Calculations on Sc3Au3ZnSn2 (space group Amm2) with optB88-vdW (remark: doubtful: it includes the strain energy of another functional's geometry) yield an energy of mixing from ScAuSn and ScAuZn in the P-62m structure of -38.32 meV/atom.

Calculations on Sc3Au3Zn2Sn intermetallic (space group Amm2, No. 38) with r²SCAN+D3(BJ)+SOC (remark: doubtful: it includes the strain energy of another functional's geometry) yield an energy of mixing from ScAuSn and ScAuZn in the P-62m structure of -37.14 meV/atom.